Simulation summary

hybrid DFT (HSE06) run on As2 Ga2 In5 P5 (R3m), 2 GPa finished: computed E_g = 1.03 eV
hybrid DFT (HSE06) run on Ir1 Li1 S2 (P3̄m1) finished: computed E_g = 2.18 eV
DD-RSH-CAM run on Cs2RbAsF6 (Fm-3m), +1.6% uniaxial strain along [110], other dimensions held finished: computed E_g = 8.38 eV
hybrid DFT (HSE06) run on Y2 Zn1 Zr1 (P4mm), in the Sc₂ZrZn lattice finished: computed E_g = 0.00 eV
vdW-DF3-opt2 run on Cu3 Hf1 S4 (I4̄2m), in the TiCu₃S₄ lattice finished: computed E_g = 0.00 eV
hybrid DFT (HSE06) run on ZnIn2SnN4 (I-4) finished: computed E_g = 0.80 eV
DFT (r2SCAN) run on C1 Si7 (Pmm2), under uniaxial strain of -1.2% in the [010] direction finished: computed E_g = 0.00 eV
r2SCAN+D4 run on Br1 Ca2 I1 O1 (C2/m) finished: computed E_g = 4.44 eV
evGW0@r2SCAN run on ZnP2 (I4122), on the lattice of CdP2 finished: computed E_g = 1.15 eV [lab value: unstrained ZnP2 (black modification (type 2)): band gap = 1.6 eV (single crystal, 2 K, from C exciton series, E parallel to c)]
WC run on Hf3 Si2 (P4/mbm), (001) biaxial strain, ε_∥ = +1%, ε_⊥ = 0 finished: computed E_g = 0.00 eV
PBE0-1/3 run on Hf1 S1 Se1 (P3m1), (0001) biaxial strain, ε_∥ = -2.4%, ε_⊥ = 0 finished: computed E_g = 1.70 eV
hybrid DFT (HSE06) run on Bi2Te2O7 (C2/m) finished: computed E_g = 3.61 eV